## aminated monoclinic HfO2(001), with 3.8 bridging NH2 and 3.8 bridging OH per nm², then modified (added HF: 5.7 per nm²), recoil ejection of F from the surface, T = 0 K, cell area A = 1.06 nm², outward recoil ⊥ surface, F bound to 1 surface Hf, height −2.32 Å relative to the topmost atom
r²SCAN results
remark: not checked against measurements
frozen-geometry removal energy E_rem of neutral F: 7.34 eV

## α-Al2O3(0001) covered by 15.3 bridging OH groups per nm², recoil ejection of Al from the surface, Al atom 1.76 Å below the topmost atom, with 6 Al-O bonds to the surface, recoil along the outward surface normal, 1.37 nm² cell, 0 K
r2SCAN+rVV10 on r2SCAN geometries results
remark: not checked against measurements
frozen-geometry removal energy E_rem of neutral Al: 17.55 eV

## bare buckled-dimer Si(100)-p(2×2) + Cl (8.5 nm⁻²), recoil ejection of SiCl2 from the surface, 1.18 nm² cell, 0 K, initial velocity along the outward normal given to the whole SiCl2 unit, which is anchored by 2 Si-Si bonds and whose Si sits 3.57 Å below the top atom
RPBE on r2SCAN geometries results
remark: the same calculation in r2SCAN missed its lab check on differences between elements' cohesive energies
E_removal (neutral SiCl2 to infinite separation, unrelaxed): 2.54 eV

## H-terminated Si0.5Ge0.5(100)-(2×1) (one H per dimer atom) after addition of 2.4 HCl per nm², recoil ejection of GeH2 from the surface, whole GeH2 group kicked along the outward surface normal, 2 Ge–Si bonds to the surface, group's Ge atom 3.18 Å below the topmost atom, 1.22 nm² cell, 0 K
r2SCAN+rVV10 on r2SCAN geometries results
remark: not checked against measurements
E_removal (neutral GeH2 to infinite separation, unrelaxed): 4.82 eV